We ran r²SCAN on Ge incorporated on the In sublattice (next to 3 Ag, 12 Cu and 1 In) in trigonal AgCu8In3 in P3m1 (1 of 9 replaced) and found that its a-axis lattice constant is 4.998 Å, its length of lattice vector c is 7.897 Å, its mean distance between the dopant and its 16 nearest neighbours is 2.920 Å and its lattice volume change on a per-atom basis is -0.471 %.
When monoclinic Se6Sn2Ta in C2/m is calculated with r²SCAN+D3(BJ), the a-axis lattice constant is 16.95 Å, the lattice parameter b is 3.694 Å, the length of lattice vector c is 7.610 Å, the crystal density is 6.367 g cm⁻³, the average nearest-neighbor distance is 2.633 Å and the angle between the a and c axes of the conventional cell is 102.4 degrees.
When tetragonal Al3NiTi12 in P4/mmm is calculated with r²SCAN, the a-axis lattice constant is 4.005 Å and the length of lattice vector c is 16.11 Å.
We ran HSE on Te substituting for I in RbAgI2 in I-4m2 (1 in 18) and found that its a-axis lattice constant is 4.571 Å, its length of lattice vector c is 15.38 Å, its mean distance between the dopant and its 2 nearest neighbours is 2.717 Å and its lattice volume change on a per-atom basis is -0.014 %.
We ran r²SCAN on P incorporated on the S sublattice (next to 3 Cu and 1 Ge) in orthorhombic copper germanium sulfide in Imm2 (1 of 15 replaced) and found that its a-axis lattice constant is 3.722 Å, its lattice parameter b is 11.13 Å, its length of lattice vector c is 5.307 Å, its mean distance between the dopant and its 4 nearest neighbours is 2.222 Å and its lattice volume change on a per-atom basis is 0.119 %.
When Cu incorporated on the Pd sublattice in rhombohedral AgMgPdSr in R3m (1 of 8 replaced) is calculated with r²SCAN, the a-axis lattice constant is 4.618 Å, the length of lattice vector c is 15.99 Å, the mean distance between the dopant and its 10 nearest neighbours is 3.013 Å and the lattice volume change on a per-atom basis is 0.038 %.
When Sn incorporated on the Tl sublattice (10-fold site) in orthorhombic Sr5Tl3 in Fmmm (1 of 12 replaced) is calculated with r²SCAN, the a-axis lattice constant is 12.47 Å, the lattice parameter b is 12.48 Å, the length of lattice vector c is 16.11 Å, the mean distance between the dopant and its 10 nearest neighbours is 3.711 Å and the lattice volume change on a per-atom basis is -0.463 %.
We ran r²SCAN on Ge substituting for In (site 2 of 3) in Ag2In5 in I4/mmm (1 in 25) (remark: doubtful: the k-mesh, or the interpolation on it, may be too coarse) and found that its a-axis lattice constant is 3.170 Å and its length of lattice vector c is 32.22 Å.
When orthorhombic Ag2Pd2Sr7 in Imm2 is calculated with r²SCAN, the a-axis lattice constant is 4.407 Å, the lattice parameter b is 16.78 Å and the length of lattice vector c is 10.36 Å.
When Pt substituting for Hg in Cu2HgSiS4 in Pmn21 (1 in 4) is calculated with r²SCAN, the a-axis lattice constant is 7.593 Å, the lattice parameter b is 6.340 Å, the length of lattice vector c is 6.263 Å, the mean distance between the dopant and its 4 nearest neighbours is 2.410 Å and the lattice volume change on a per-atom basis is -1.961 %.
When S substituting for V (site 2 of 3) in Ba5V5O14 in P-3m1 (1 in 5) is calculated with r²SCAN, the a-axis lattice constant is 5.787 Å, the length of lattice vector c is 12.81 Å, the mean distance between the dopant and its 6 nearest neighbours is 2.137 Å and the lattice volume change on a per-atom basis is 6.969 %.
We ran GGA-PBEsol on orthorhombic AlIn2Sb3 in Pmmn and found that its a-axis lattice constant is 5.009 Å, its lattice parameter b is 5.856 Å and its length of lattice vector c is 10.52 Å.